Simulation summary

Zr₂NiAu₃Al₂ (space group P3m1), V_Zr⁰ defect (next to 6 Al, 7 Au and 1 Ni), supercell size: 32 atoms | DFT-PBEsol | density of electronic states g(E) within roughly 0.4 eV on either side of the Fermi level: 0.473 states/eV per atom
AuCu₄(010) slab (space group Immm), 7.1-Å-thick slab | DFT (r2SCAN) | density of electronic states g(E) within roughly 0.2 eV on either side of the Fermi level: 0.297 states/eV per atom
ScAuIn(10-10) slab (space group P6₃/mmc), 4.1-Å-thick slab | DFT (r2SCAN) | E_surf: 1.30 J/m2
TiIr2In (space group I4/mmm) | PET-OMat-S (machine-learned potential) | C44: 94.58 GPa | ν (Hill average): 0.328
In₄AlP₃Sb₂ (space group I-4m2) | DFT-PBEsol | C33: 82.30 GPa | C44: 36.50 GPa | ν (Hill average): 0.290 | empirical Vickers hardness estimate: 4.294 GPa | polycrystalline longitudinal sound velocity: 4.420 km s⁻¹ | shear sound speed (polycrystalline): 2.405 km s⁻¹
monoclinic gallium sesquisulfide (space group Cc), Rh_Ga defect (site 2 of 2), on 1 of 12 sublattice sites | DFT (r2SCAN) | net magnetic moment of the simulation cell (spin only): 2 μ_B | largest local magnetic moment (spin contribution): 0.992 μ_B
Rb₂Cu₂TiS₄ (space group P4₂/mcm), Hf_Ti defect, on 1 of 4 sublattice sites | DFT (r2SCAN) | substitution energy E_sub: 0.01 eV
Au₃InBiSb (space group Amm2) | PET-OMat-S (machine-learned potential) | shear sound speed (polycrystalline): 0.941 km s⁻¹ | Debye temperature from elastic constants: 109.3 K
ScPdNiGa (space group F-43m), Ta substituting for Sc, 1 in 8 | PET-OMAD-S (machine-learned potential) | substitution energy E_sub: 1.26 eV
Fr₂WOCl₅(100) slab (space group I4mm), 3.6-Å-thick slab | hybrid DFT (HSE06) (remark: doubtful: it includes the strain energy of another functional's geometry) | E_surf: 0.10 J/m2
Si₅C (space group P-4m2) | HISS | density of electronic states g(E) within roughly 0.4 eV on either side of the Fermi level: 0.007 states/eV per atom
LaAu₃As₂(100) slab (space group P-1), 8.4-Å-thick slab | HSEsol | electron work function: 3.75 eV
TiTaC₂ (space group P-3m1) | SevenNet-l3i5 (machine-learned potential) | ΔHf: -0.79 eV per atom
Bi₃AsS₃(010) slab (space group P2₁/m), 10.3-Å-thick slab | DFT (r2SCAN) | VBM depth below vacuum: 4.77 eV
MgY₂Te₄(010) slab (space group C2/m), 10.6-Å-thick slab | rSCAN | CBM depth below vacuum: 3.86 eV
HfSn₄S₂Se₈ (space group P3m1), P_S defect (site 2 of 2), doped with 25% phosphorus | DFT-PBEsol (remark: doubtful: the cells may differ in a second way, such as a distortion that only some of them made, so their differences needn't come from the stated change) | theoretical occupied-unoccupied gap: 0.000 eV
TiTaW₂ (space group Imm2) | WC | density of electronic states g(E) within roughly 0.2 eV on either side of the Fermi level: 0.921 states/eV per atom | mean magnitude of the group velocity on the Fermi surface: 4.164 10⁵ m/s
ScPtAg(001) slab (space group P4/nmm), 8.7-Å-thick slab | DFT (LDA) | density of electronic states g(E) within roughly 0.2 eV on either side of the Fermi level: 0.644 states/eV per atom
Al4SnGeTe2 (space group I-4) | hybrid DFT (HSE06) | hole effective mass mh* harmonically averaged over directions: 0.224 m_0 | mixing energy relative to Al₂GeTe and Al₂SnTe in the I-42d structure: 6.786 meV per atom
BeCu₂Br₄ (space group I-42m) | r²SCAN+SOC (remark: doubtful: it includes the strain energy of another functional's geometry) | ΔHf: -0.78 eV per atom
ZrTa₂SiC₄ (space group P3m1) | DFT (r2SCAN) | lattice parameter a: 3.360 Å | lattice parameter c: 11.16 Å
Mo₂Cr(0001) slab (space group P-3m1), 5.3-Å-thick slab | DFT (r2SCAN) | electron work function: 3.82 eV
CdSnSeTe (space group R3m), 2D sheet, layer count 4 | vdW-DF-C09 (remark: doubtful) | electron work function: 4.57 eV
Y₂PtTe(11-20) slab (space group R-3m), 6.1-Å-thick slab | r²SCAN+D3(BJ) | VBM depth below vacuum: 3.23 eV